Relaxed structures from a DFT study of these cases:
- an O vacancy with added Cl near the interface of orthorhombic Hf0.5Zr0.5O2(100) on amorphous Al2O3
- an O vacancy near the interface of orthorhombic Hf0.5Zr0.5O2(100) on amorphous Al2O3

They can include metastable forms and reference structures, such as a clean host or a free molecule. Learned potentials proposed many of the starting structures, and made any amorphous part.

A periodic cell (Al54ClHf25O180Zr25, charge +1), relaxed in r2SCAN:
285
Lattice="11.3069 0 0 0.0483 11.343 0 0 0 24.4208" pbc="T T T"
O 7.107 3.946 0.01
O 6.192 1.591 0.068
O 1.364 3.403 0.149
O 8.604 6.125 0.143
O 3.62 8.185 0.116
O 7.508 8.713 0.132
O 4.482 10.789 0.098
O 4.693 4.485 0.222
O 10.082 10.085 0.387
O 9.029 2.188 0.539
O 11.118 6.444 0.519
O 1.805 10.983 0.542
Zr 6.435 11.083 0.904
Zr 4.136 6.387 1.044
Zr 1.907 1.649 1.121
Zr 8.862 4.254 1.12
Zr 11.098 8.317 1.218
Hf 5.542 3.036 1.439
Hf 1.069 5.066 1.401
Hf 9.883 0.614 1.54
Hf 7.54 7.214 1.494
Hf 3.25 9.736 1.45
O 3.785 1.82 1.8
O 8.169 10.95 1.972
O 10.642 4.054 2.076
O 1.547 8.595 2.063
O 5.919 6.172 2.228
O 9.436 7.922 2.415
O 0.415 1.139 2.498
O 7.306 3.413 2.546
O 2.79 5.64 2.525
O 5.091 10.21 2.47
O 6.069 1.216 2.688
O 3.864 7.998 2.731
O 1.631 3.393 2.767
O 8.364 5.671 2.784
O 10.583 10.264 2.859
O 0.371 6.41 3.1
O 7.093 8.535 3.114
O 2.648 10.935 3.129
O 9.396 1.751 3.232
O 4.875 3.933 3.211
Zr 4.351 0.648 3.695
Zr 8.797 9.668 3.684
Zr 11.139 2.901 3.762
Zr 6.585 5.132 3.845
Zr 2.109 7.437 3.77
Hf 9.871 6.382 4.049
Hf 7.554 1.847 4.051
Hf 3.067 4.092 4.088
Hf 5.32 8.668 4.07
Hf 0.804 10.909 4.082
O 3.169 2.025 4.62
O 0.942 8.872 4.644
O 7.705 11.119 4.625
O 9.99 4.349 4.657
O 5.439 6.622 4.696
O 0.145 1.288 5.134
O 2.412 5.831 5.125
O 9.21 8.107 5.088
O 4.684 10.403 5.125
O 6.936 3.538 5.182
O 5.795 1.316 5.365
O 1.301 3.563 5.387
O 8.079 5.85 5.374
O 3.548 8.14 5.378
O 10.354 10.385 5.425
O 8.831 2.03 5.834
O 4.341 4.298 5.838
O 11.121 6.579 5.804
O 6.61 8.86 5.818
O 2.078 11.088 5.844
Zr 1.953 1.798 6.38
Zr 8.74 4.097 6.386
Zr 4.228 6.379 6.385
Zr 11.011 8.644 6.372
Zr 6.503 10.915 6.369
Hf 9.982 0.629 6.701
Hf 5.489 2.885 6.724
Hf 0.97 5.16 6.687
Hf 7.764 7.438 6.692
Hf 3.266 9.712 6.723
O 3.786 1.72 7.294
O 10.584 3.994 7.284
O 6.08 6.279 7.259
O 1.543 8.591 7.286
O 8.314 10.834 7.307
O 0.451 1.127 7.744
O 2.734 5.668 7.707
O 7.252 3.425 7.77
O 9.523 7.966 7.757
O 5.051 10.215 7.808
O 6.139 1.168 8.047
O 1.618 3.4 8.023
O 8.455 5.682 7.974
O 3.92 7.967 8.002
O 10.651 10.215 8.024
O 0.385 6.293 8.44
O 9.389 1.78 8.489
O 4.895 4.002 8.494
O 7.174 8.531 8.488
O 2.688 10.808 8.513
Zr 4.381 0.596 9.043
Zr 11.11 2.886 9.002
Zr 6.617 5.184 8.991
Zr 2.13 7.408 8.982
Zr 8.846 9.746 9.055
Hf 3.082 4.038 9.323
Hf 9.89 6.429 9.296
Hf 0.819 10.827 9.283
Hf 7.584 1.884 9.388
Hf 5.376 8.627 9.394
O 3.181 1.998 9.917
O 5.385 6.578 9.856
O 0.924 8.805 9.898
O 10.03 4.388 9.954
O 7.722 11.197 9.973
O 2.46 5.759 10.234
O 0.146 1.214 10.306
O 7.007 3.615 10.373
O 9.301 8.138 10.403
O 8.055 5.948 10.516
O 4.756 10.363 10.518
O 1.287 3.516 10.694
O 3.515 8.123 10.66
O 10.36 10.433 10.653
O 5.723 1.365 10.766
O 6.759 8.904 11.099
O 8.846 2.071 11.163
O 4.351 4.256 11.239
O 11.114 6.609 11.168
O 2.061 10.932 11.197
Zr 1.857 1.591 11.491
Zr 8.69 4.196 11.571
Zr 4.098 6.327 11.589
Zr 11.078 8.725 11.632
Zr 6.563 10.913 11.745
Hf 0.819 5.072 11.911
Hf 7.922 7.443 11.902
Hf 10.015 0.69 12.068
Hf 3.413 9.632 12.113
Hf 5.285 2.779 12.206
O 5.947 6.789 12.436
O 10.472 4.097 12.613
O 8.497 10.687 12.634
O 3.45 1.88 12.709
O 2.392 5.935 12.722
O 1.452 8.589 12.817
O 0.382 1.616 12.919
O 8.399 5.753 13.032
O 6.98 3.658 13.071
O 9.7 8.094 13.131
O 5.198 10.053 13.213
O 6.483 1.109 13.274
O 3.776 7.772 13.345
O 10.942 10.368 13.314
O 9.388 1.961 13.817
Al 10.936 2.971 13.942
O 1.387 3.818 13.873
O 2.834 10.45 13.912
Al 2.08 7.153 14.045
Al 5.387 7.496 14.028
Al 2.85 2.77 14.145
Al 9.303 9.852 14.051
O 4.379 3.642 14.155
Al 7.234 5.144 14.172
Al 7.799 2.536 14.279
Cl 7.464 8.212 14.345
Al 1.186 9.879 14.27
O 0.347 6.354 14.366
O 5.727 5.863 14.756
Al 10.154 7.24 14.782
Al 6.536 0.289 14.876
Al 4.207 9.969 15.004
O 8.107 10.709 15.24
O 8.015 4.063 15.285
Al 4.319 4.96 15.279
O 2.726 5.765 15.316
O 1.679 8.39 15.315
Al 0.969 4.959 15.39
O 2.37 1.967 15.511
O 10.795 3.91 15.514
O 5.066 8.4 15.519
O 10.195 8.964 15.465
O 6.942 1.808 15.591
O 0.779 10.93 15.7
O 5.2 11.211 15.815
O 9.265 6.309 15.965
Al 1.727 0.818 16.548
Al 9.304 4.338 16.488
O 3.221 10.02 16.532
Al 11.07 9.923 16.706
O 4.389 4.803 17.02
Al 6.096 8.138 17.003
Al 2.288 8.637 16.982
Al 8.287 10.345 16.984
Al 7.411 2.067 17.233
O 9.133 2.484 17.171
O 1.165 5.229 17.233
O 7.862 8.653 17.271
O 6.612 6.471 17.382
O 9.887 10.937 17.503
Al 4.392 11.013 17.509
Al 2.909 5.638 17.583
O 0.551 1.406 17.747
Al 8.577 6.868 17.693
O 7.399 0.341 17.796
O 3.139 7.36 17.79
O 2.863 0.668 17.901
Al 5.952 4.871 17.917
O 0.791 9.128 17.878
O 5.333 9.41 17.917
Al 10.166 1.359 18.049
O 6.445 3.221 17.989
O 8.851 5.069 18.073
O 10.331 7.128 18.372
Al 0.224 5.833 18.639
O 5.11 0.277 19.01
Al 1.687 1.09 19.207
O 3.114 5.338 19.363
Al 0.079 8.311 19.372
Al 6.931 0.09 19.497
O 1.247 6.964 19.522
Al 4.992 9.232 19.612
O 10.146 2.044 19.722
O 5.865 4.981 19.676
O 7.942 6.885 19.718
O 1.655 2.834 19.776
O 10.827 4.688 19.771
Al 3.072 7.245 19.816
O 3.217 9.212 19.84
O 4.975 7.496 19.89
Al 9.016 5.121 19.95
O 0.571 11.195 20.021
O 8.685 0.118 20.213
O 9.86 8.933 20.156
O 4.442 2.838 20.296
Al 3.037 3.862 20.278
O 6.418 9.983 20.35
Al 4.499 1.088 20.444
O 6.766 1.63 20.379
Al 0.031 3.145 20.392
Al 6.265 3.39 20.407
O 8.12 3.678 20.361
Al 6.301 6.494 20.356
O 2.812 0.55 20.538
Al 8.568 1.937 20.662
Al 10.253 10.629 20.671
Al 2.066 10.252 20.766
O 0.863 8.917 20.997
Al 8.893 7.727 21.109
O 9.311 6.022 21.538
O 3.052 7.164 21.824
O 5.042 0.299 21.976
O 2.495 4.28 21.959
O 0.169 2.722 22.108
O 6.428 6.277 22.089
O 7.758 8.734 22.06
Al 6.361 10.286 22.096
O 6.162 3.549 22.242
O 8.696 2.059 22.437
O 0.459 6.354 22.446
Al 0.27 8.117 22.428
O 2.794 10.101 22.435
O 10.334 10.562 22.426
Al 2.118 5.895 22.646
O 5.308 8.905 22.573
Al 3.605 8.557 22.807
Al 1.75 2.957 22.901
O 9.871 7.989 22.934
Al 3.662 0.152 23.089
Al 6.599 7.792 23.125
Al 7.194 2.506 23.309
Al 10.043 6.01 23.269
O 2.719 1.595 23.39
Al 10.157 2.462 23.432
Al 6.04 4.994 23.388
Al 8.869 9.591 23.408
O 7.451 10.882 23.395
O 10.024 4.231 23.757
O 0.83 8.933 23.85
Al 0.265 10.679 23.825
O 11.155 1.096 24.235
O 5.916 6.692 24.34
O 2.41 5.839 24.377

A periodic cell (Al54ClHf25O180Zr25, charge +1), relaxed in HSE06:
285
Lattice="11.3069 0 0 0.0483 11.343 0 0 0 24.4208" pbc="T T T"
O 6.206 1.594 0.098
O 7.107 3.962 0.067
O 3.62 8.174 0.118
O 7.536 8.673 0.104
O 4.482 10.779 0.095
O 1.383 3.39 0.176
O 4.699 4.492 0.229
O 8.624 6.105 0.17
O 10.073 10.073 0.394
O 8.968 2.186 0.487
O 11.13 6.456 0.517
O 1.799 10.989 0.528
Zr 6.408 11.107 0.937
Zr 1.905 1.634 1.136
Zr 8.864 4.252 1.147
Zr 4.141 6.381 1.05
Zr 11.095 8.311 1.227
Hf 1.071 5.064 1.414
Hf 9.862 0.618 1.547
Hf 5.535 3.041 1.46
Hf 7.547 7.212 1.5
Hf 3.239 9.732 1.455
O 3.772 1.827 1.812
O 8.148 10.96 1.965
O 10.64 4.055 2.084
O 1.528 8.614 2.075
O 5.916 6.192 2.238
O 9.44 7.927 2.42
O 0.405 1.148 2.493
O 2.787 5.649 2.521
O 5.075 10.222 2.465
O 7.297 3.418 2.566
O 6.047 1.222 2.705
O 3.845 8.008 2.735
O 1.615 3.405 2.788
O 8.355 5.673 2.796
O 10.544 10.297 2.874
O 0.37 6.424 3.094
O 7.089 8.554 3.098
O 2.638 10.956 3.115
O 9.387 1.781 3.208
O 4.872 3.958 3.211
Zr 4.334 0.642 3.711
Zr 8.781 9.662 3.694
Zr 11.134 2.897 3.773
Zr 2.099 7.436 3.777
Zr 6.578 5.133 3.853
Hf 7.549 1.848 4.066
Hf 3.063 4.09 4.102
Hf 9.873 6.377 4.066
Hf 5.316 8.658 4.076
Hf 0.793 10.903 4.093
O 3.183 2.031 4.634
O 7.724 11.123 4.634
O 10.007 4.349 4.672
O 5.449 6.625 4.707
O 0.947 8.871 4.654
O 0.143 1.289 5.127
O 2.407 5.833 5.116
O 9.209 8.11 5.084
O 4.685 10.397 5.115
O 6.931 3.541 5.181
O 5.802 1.303 5.371
O 1.305 3.554 5.404
O 8.087 5.838 5.384
O 3.55 8.13 5.38
O 10.374 10.377 5.446
O 8.84 2.043 5.822
O 4.343 4.312 5.835
O 11.125 6.589 5.803
O 6.62 8.87 5.802
O 2.088 11.103 5.831
Zr 1.942 1.792 6.392
Zr 8.733 4.089 6.397
Zr 4.218 6.372 6.389
Zr 10.999 8.637 6.389
Zr 6.499 10.905 6.374
Hf 9.969 0.623 6.715
Hf 5.478 2.879 6.726
Hf 0.955 5.154 6.702
Hf 7.749 7.431 6.702
Hf 3.251 9.707 6.729
O 3.768 1.735 7.306
O 10.562 4.016 7.311
O 6.062 6.287 7.264
O 1.524 8.609 7.301
O 8.299 10.841 7.316
O 0.442 1.124 7.734
O 2.718 5.679 7.692
O 7.24 3.423 7.753
O 9.508 7.962 7.753
O 5.038 10.216 7.793
O 6.125 1.164 8.037
O 1.594 3.402 8.04
O 8.428 5.679 7.995
O 3.896 7.965 8.003
O 10.624 10.213 8.041
O 0.375 6.31 8.44
O 9.387 1.795 8.477
O 4.891 4.003 8.484
O 7.158 8.538 8.469
O 2.683 10.818 8.502
Zr 4.38 0.583 9.036
Zr 11.089 2.886 9.023
Zr 6.6 5.17 8.995
Zr 2.118 7.392 8.983
Zr 8.823 9.73 9.064
Hf 3.086 4.002 9.339
Hf 9.88 6.401 9.318
Hf 0.813 10.816 9.286
Hf 7.578 1.876 9.392
Hf 5.363 8.594 9.4
O 3.188 1.972 9.928
O 5.381 6.556 9.858
O 0.931 8.803 9.913
O 10.081 4.397 10.014
O 7.728 11.195 9.98
O 2.458 5.736 10.213
O 0.156 1.205 10.296
O 7.024 3.618 10.336
O 9.281 8.123 10.402
O 4.738 10.343 10.504
O 8.053 5.91 10.554
O 5.733 1.359 10.733
O 1.297 3.483 10.696
O 3.503 8.079 10.658
O 10.35 10.423 10.656
O 8.881 2.092 11.136
O 6.775 8.906 11.053
O 4.351 4.236 11.245
O 11.105 6.632 11.164
O 2.058 10.928 11.196
Zr 1.87 1.572 11.499
Zr 4.055 6.278 11.602
Zr 11.055 8.722 11.618
Zr 8.6 4.184 11.658
Zr 6.516 10.883 11.714
Hf 0.753 5.041 11.863
Hf 7.864 7.409 11.905
Hf 10.009 0.711 12.049
Hf 3.363 9.571 12.113
Hf 5.311 2.736 12.247
O 5.869 6.855 12.395
O 8.48 10.766 12.639
O 3.403 1.931 12.742
O 10.418 4.146 12.673
O 2.286 5.938 12.695
O 1.413 8.59 12.831
O 0.377 1.651 12.892
O 7.09 3.418 12.972
O 8.281 5.763 13.121
O 9.683 8.116 13.13
O 6.186 0.922 13.233
O 5.125 9.863 13.176
O 10.939 10.392 13.305
O 3.711 7.687 13.378
O 9.421 1.983 13.866
Al 10.957 2.98 13.945
O 1.353 3.853 13.889
O 2.825 10.447 13.906
Al 5.364 7.54 13.989
Al 9.305 9.918 14.03
O 4.393 3.706 14.145
Al 2.049 7.133 14.062
Al 2.849 2.844 14.167
Cl 7.386 8.411 14.217
Al 1.18 9.893 14.266
Al 7.913 2.716 14.352
O 0.306 6.371 14.495
Al 6.549 0.311 14.846
Al 7.677 5.689 14.785
O 5.874 5.952 14.813
Al 10.162 7.348 14.755
Al 4.215 9.963 14.977
O 8.13 10.748 15.241
Al 4.425 5.032 15.257
O 2.755 5.757 15.324
O 1.661 8.405 15.321
O 8.128 4.112 15.42
Al 0.978 4.944 15.414
O 6.986 1.841 15.512
O 2.329 2.068 15.545
O 5.062 8.387 15.53
O 10.201 9.023 15.456
O 10.823 3.851 15.594
O 0.792 10.961 15.697
O 8.933 6.562 15.753
O 5.226 11.198 15.8
Al 1.697 0.877 16.548
O 3.245 10.013 16.518
Al 9.396 3.966 16.676
Al 11.104 9.936 16.7
O 4.417 4.831 17.004
Al 6.067 8.124 17.013
Al 2.305 8.643 16.968
Al 8.29 10.304 16.956
Al 7.363 1.978 17.201
O 1.179 5.223 17.237
O 9.117 2.3 17.289
O 7.824 8.637 17.27
O 6.641 6.442 17.41
O 9.878 10.846 17.537
Al 4.393 11.008 17.495
Al 2.921 5.641 17.55
O 7.349 0.276 17.75
Al 8.562 6.878 17.682
O 0.505 1.358 17.786
O 3.141 7.361 17.792
O 2.851 0.674 17.878
O 6.489 3.227 17.892
Al 5.941 4.843 17.93
O 0.825 9.151 17.877
O 5.324 9.403 17.939
O 9.017 5.077 17.995
Al 10.144 1.18 18.242
O 10.344 7.172 18.256
Al 0.208 5.852 18.596
O 5.109 0.312 18.993
Al 1.681 1.084 19.201
O 3.126 5.338 19.348
Al 0.083 8.323 19.34
Al 6.925 0.099 19.469
O 1.232 6.971 19.499
Al 5.011 9.207 19.633
O 5.878 4.934 19.689
O 7.994 6.811 19.708
O 10.204 2.102 19.79
O 1.689 2.835 19.777
O 10.859 4.726 19.78
Al 3.072 7.233 19.801
O 5.013 7.469 19.881
O 3.239 9.185 19.867
O 8.781 0.164 20.046
Al 9.053 5.13 19.965
O 0.556 11.184 20.016
O 9.859 8.896 20.154
O 4.466 2.829 20.347
O 8.133 3.694 20.326
Al 3.065 3.868 20.281
Al 4.478 1.073 20.442
O 6.82 1.627 20.366
Al 0.089 3.195 20.424
Al 6.327 6.453 20.357
O 6.424 10.016 20.358
O 2.8 0.528 20.519
Al 6.29 3.374 20.494
Al 8.606 1.967 20.651
Al 10.264 10.589 20.676
Al 2.072 10.233 20.764
O 0.849 8.922 20.99
Al 8.918 7.7 21.149
O 9.324 5.996 21.566
O 3.05 7.163 21.82
O 5.018 0.293 21.971
O 2.515 4.288 21.961
O 7.751 8.714 22.039
O 0.211 2.76 22.134
O 6.44 6.255 22.091
Al 6.332 10.292 22.112
O 6.245 3.522 22.3
O 8.739 2.059 22.416
Al 0.273 8.112 22.427
O 2.791 10.092 22.434
O 10.299 10.554 22.426
O 0.469 6.355 22.453
O 5.306 8.889 22.559
Al 2.127 5.899 22.655
Al 3.604 8.55 22.81
Al 1.786 2.974 22.929
O 9.867 7.98 22.911
Al 3.649 0.143 23.1
Al 6.602 7.779 23.117
Al 10.059 6.001 23.298
O 2.726 1.594 23.401
Al 7.302 2.496 23.411
Al 10.184 2.471 23.428
Al 6.061 4.983 23.416
Al 8.848 9.577 23.416
O 7.427 10.863 23.406
O 10.034 4.226 23.787
Al 0.239 10.675 23.834
O 0.809 8.936 23.851
O 11.131 1.093 24.244
O 5.921 6.685 24.34
O 2.419 5.828 24.383
